Q: What does r2SCAN meta-GGA give for LaMgGeH (P4/nmm)?
A: The average Bader volume of La is 22.3 Å^3, the average Bader volume of Mg is 6.9 Å^3, the average Bader volume of Ge is 38.5 Å^3 and the average Bader volume of H is 8.3 Å^3.